EAM (force field) predicts that Co5Mo3 [#123] (remark: not the ground state; doubtful: it relaxed to a cell whose proportions differ from the given one's by over 8%; without LO-TO splitting) has a highest optical phonon frequency at Γ of 254 cm⁻¹.
r²SCAN gives Sc5RuAg4 [P4/mmm] an elastic constant C33 of 128.6 GPa, an elastic constant C44 of 44.64 GPa, an isotropic Poisson ratio (VRH) of 0.324, a polycrystalline P-wave velocity of 4.793 km/s, a speed of sound (shear waves, polycrystal) of 2.444 km/s and a Debye temperature from elastic wave velocities of 304.9 K.
r²SCAN predicts that Li2HgGeS3Se [Cc] has a V/N of 22.4 Å³/atom.
PBEsol gives Ti3ZrBi2P2 [#164] (P3m1 chemical order, 4% hetero-pairs) (remark: doubtful: a label or description may not fit the structure that was computed) a DOS within ~0.4 eV of EF of 0.514 states/eV per atom and an E_rel (reference: P3m1 ordering, 27% unlike pairs) of 2.873 meV per atom.